a-Si<sub>3</sub>N<sub>4</sub> slab terminated by NH<sub>2</sub> (4.3 nm⁻²) and NH (4.3 nm⁻²), reaction [C2H3O2]* + WCl5 → Cl* + [C2H3O2]WCl4 at a full inhibitor layer of acetic acid (bound by AcOH + NH2* → C2H3O2* + NH3; 4.3 per nm²), 1.16 nm² cell / rev-vdW-DF2//r²SCAN+rVV10 (remark: not checked against measurements; its edge-sharing tetrahedra may be unusually reactive; one patch of a glass that a learned potential made; the slab has a lower form) / E<sub>TS</sub> − E(separated reactants) 0.32 eV / activation energy from the adsorbed state 1.22 eV / ΔE<sub>r</sub> for non-interacting reactants going to non-interacting products -0.14 eV
a-SiC:H (42 at.% H, Si<sub>40</sub>C<sub>44</sub>H<sub>60</sub>), reaction Si-C + H2 → Si-H + H-C of one molecule with one Si-C bond, at one 1.88 Å bond picked as typical, with the attacked Si bonded to 4 C, and the leaving C to 2 H and 2 Si at angles of 107°, 108° and 111° to the bond / rev-vdW-DF2 on r²SCAN+rVV10 geometries (remark: barely checked against measurements; the glass is a bond-switching model; other bonds change too; probably about 0.2 eV too low, to judge by coupled cluster on molecules) / energy of the transition state with respect to the separated reactants (free molecule and glass) 2.70 eV / activation energy E<sub>a</sub> from the lowest-energy pre-reaction state at the bond 2.81 eV
amorphous SiO2 with 4.1 OH per nm², reaction O-H* + MoCp2H2 → O-MoH(C5H5)2* + H2 (MoCp2H2 = bis(cyclopentadienyl)dihydridomolybdenum) at a full inhibitor layer of bis(dimethylamino)dimethylsilane (bound by SiMe2(NMe2)2 + H* → SiC4H12N* + C2H7N; 2.1 per nm²), less one molecule per cell,, 1.45 nm² cell / HSE06-D3(BJ)//r²SCAN+rVV10 (remark: not checked against measurements; a spectator ligand has slipped on or left its metal; includes a rearrangement of the surface; one patch of a glass that a learned potential made; the reference layer relaxed to a lower form; the slab has a lower form) / E<sub>TS</sub> − E(separated reactants) 1.90 eV / activation energy from the adsorbed state 2.78 eV / shift of the transition-state energy by the inhibitor, inhibited less uninhibited surface, each at its best site 1.65 eV
clean Mo(110), reaction Ru(tmm)(CO)3 → C7H5O3Ru* + H* (by C-H scission; Ru(tmm)(CO)3 = tricarbonyl(trimethylenemethane)ruthenium) at a full inhibitor layer of ethanol (bound by EtOH → C2H5O* + ½ H2; 5.9 per nm²), less one molecule per cell,, 1.54 nm² cell / optB88-vdW//r²SCAN+rVV10 (remark: not checked against measurements; a lower path may exist; the inhibitors move aside, over an unknown barrier; the reference layer relaxed to a lower form; the top may be a constrained point on the way into the layer) / E<sub>TS</sub> − E(separated reactants) 0.42 eV / shift of the transition-state energy by the inhibitor, inhibited less uninhibited surface, each at its best site 4.71 eV
organosilicate glass (SiCOH) with two methyl groups to three Si (modelled as Si27C18O45H54), reaction Si-O + H2O → Si-OH + H-O of one molecule with one Si-O bond, mean over 3 typical bonds / r²SCAN+rVV10 (remark: barely checked against measurements; the glass is a bond-switching model; probably about 0.2 eV too low, to judge by coupled cluster on molecules) / energy of the transition state with respect to the separated reactants (free molecule and glass) 1.38 eV / activation energy E<sub>a</sub> from the lowest-energy pre-reaction state at the bond 1.82 eV
Mo native oxide, modeled as a-MoO<sub>3</sub> with 4.1 OH/nm², reaction O-H* + MoO2Cl2 → O-MoO2Cl* + HCl at a full inhibitor layer of butylphosphonic acid (bound by BuPO3H2 + OH* → PC4H10O3* + H2O; 3.4 per nm²), less one molecule per cell,, 1.46 nm² cell / HSE06-D3(BJ)//r²SCAN+rVV10 (remark: not checked against measurements; from a constrained structure, not a true saddle; one patch of a glass that a learned potential made; the products lie above the transition state; the reference layer relaxed to a lower form) / E<sub>TS</sub> − E(separated reactants) 0.24 eV / shift of the transition-state energy by the inhibitor, inhibited less uninhibited surface, each at its best site -0.02 eV
clean W(110), reaction SiH2(NEt2)2 → SiH(NEt2)2* + H* (SiH2(NEt2)2 = bis(diethylamino)silane) at a full inhibitor layer of butanethiol (bound by BuSH → C4H9* + S* + ½ H2; 2.7 per nm²), 1.48 nm² cell / optB88-vdW//r²SCAN+rVV10 (remark: not checked against measurements; the inhibitors move aside, over an unknown barrier; the top may be a constrained point on the way into the layer) / E<sub>TS</sub> − E(separated reactants) -0.06 eV / shift of the transition-state energy by the inhibitor, inhibited less uninhibited surface, each at its best site 3.24 eV
OH-terminated amorphous HfO<sub>2</sub> (6.7 OH nm⁻²), reaction [CHO2]* + HfCl4 → Cl* + [CHO2]HfCl3* at a full inhibitor layer of HCOOH (bound by HCOOH + OH* → CHO2* + H2O; 6.7 per nm²), less one molecule per cell,, 1.19 nm² cell / HSE06-D3(BJ)//r²SCAN+rVV10 (remark: not checked against measurements; from a constrained structure, not a true saddle; one patch of a glass that a learned potential made) / E<sub>TS</sub> − E(separated reactants) -1.03 eV / activation energy from the adsorbed state 0.36 eV
bare TiN(100) surface, reaction [C4H9O3P]H* + Ru(EtCp)2 → [C4H9O3P]Ru(EtCp)* + EtCpH (Ru(EtCp)2 = bis(ethylcyclopentadienyl)ruthenium) at a full inhibitor layer of butylphosphonic acid (bound by BuPO3H2 → PC4H10O3* + ½ H2; 5.6 per nm²), 1.78 nm² cell / rev-vdW-DF2//r²SCAN+rVV10 (remark: not checked against measurements; from a constrained structure, not a true saddle) / E<sub>TS</sub> − E(separated reactants) 9.11 eV
OH-terminated amorphous TiO<sub>2</sub> (4.1 OH nm⁻²), reaction MoCl5 → MoCl4* + Cl* at a full inhibitor layer of butylphosphonic acid (bound by BuPO3H2 + OH* → PC4H10O3* + H2O; 3.4 per nm²), less one molecule per cell,, 1.46 nm² cell / HSE06-D3(BJ)//r²SCAN+rVV10 (remark: not checked against measurements; from a constrained structure, not a true saddle; one patch of a glass that a learned potential made; the reference layer relaxed to a lower form) / E<sub>TS</sub> − E(separated reactants) -0.16 eV / activation energy from the adsorbed state 1.15 eV / shift of the transition-state energy by the inhibitor, inhibited less uninhibited surface, each at its best site 1.41 eV
clean Cu(111), reaction HfCp(NMe2)3 → C11H22HfN3* + H* (by C-H scission; HfCp(NMe2)3 = (cyclopentadienyl)tris(dimethylamido)hafnium) at a full inhibitor layer of HCOOH (bound by HCOOH → CHO2* + ½ H2; 6.7 per nm²), 1.48 nm² cell / rev-vdW-DF2//r²SCAN+rVV10 (remark: not checked against measurements; an unconfirmed saddle; the inhibitors move aside, over an unknown barrier) / E<sub>TS</sub> − E(separated reactants) -0.12 eV / activation energy from the adsorbed state 0.72 eV / shift of the transition-state energy by the inhibitor, inhibited less uninhibited surface, each at its best site 0.22 eV
clean Ru(0001), reaction Hf(MeCp)2Me(OMe) → Hf(MeCp)2(OMe)* + Me* (Hf(MeCp)2Me(OMe) = methoxo(methyl)bis(methylcyclopentadienyl)hafnium) at a full inhibitor layer of butylphosphonic acid (bound by BuPO3H2 → PC4H10O3* + ½ H2; 5.7 per nm²), 1.57 nm² cell / r²SCAN+rVV10 (remark: not checked against measurements; a surface atom is drawn up, over an unknown barrier; the reference layer relaxed to a lower form; the top may be a constrained point on the way into the layer) / E<sub>TS</sub> − E(separated reactants) 6.94 eV / shift of the transition-state energy by the inhibitor, inhibited less uninhibited surface, each at its best site 8.65 eV